Computed values

Compound, System, Method, Remark, Stable charge with the Fermi level at the VBM of GaN [e], Stable charge with the Fermi level at the CBM of GaN [e]
(V_O + H) near the interface of GaN(0001) with overlying Al2O3, depth 2.7 Å in a-Al2O3 from interface 1 with the Ga face (0001) of GaN, TASK, one site in one model; shallow levels aren't counted; the passivant doesn't stay bonded at the defect; includes a wider rearrangement of the stack; its depth differs with its charge, 3, 1
Ge on Ga's site with added H near the interface of SiO2 on the polar faces of GaN, "3.2 Å into the GaN from interface 1, the Ga face, (0001), of GaN against SiO2", HSE, one site in one model; shallow levels aren't counted, 2, 1
Ga dangling bond with three N back-bonds and added CH3 near the Si3N4 interface on the polar faces of GaN, "0.6 Å deep in GaN, interface 1, Ga-face (0001) GaN/Si3N4", TASK, one site in one model; shallow levels aren't counted; a lower structure may be missing; the carrier is trapped on other atoms nearby; its depth differs with its charge, 1, 0.00
O vacancy with 2 N in place of 2 O beside it near the interface of Al2SiO5 on GaN(0001), depth 0.8 Å in a-Al2SiO5 from interface 1 with the Ga face (0001) of GaN, HISS, one site in one model; shallow levels aren't counted; involves a charge at which two N have bonded as N2 or its anion; the defect moves or rebonds away from this site; includes a wider rearrangement of the stack; its depth differs with its charge, 4, -2
a Ga vacancy near the interface of pseudomorphic Al0.25Ga0.75N on GaN(0001), "6.1 Å into the Al0.25Ga0.75N from interface 2, the N face, (000-1), of GaN against Al0.25Ga0.75N, at a site bonded to 4 N", TASK, one site in one model; shallow levels aren't counted, 0.00, -3